First-principles data

Si3C [R3m], (11-20) surface, 13.2 Å film; DFT-r2SCAN; work function: 4.80 eV
VSi₂ (vanadium disilicide), thin (001)-oriented layer, about 10 Å thick, with Ta for the outermost V; SCAN; DOS within ~0.2 eV of EF: 0.589 states/eV per atom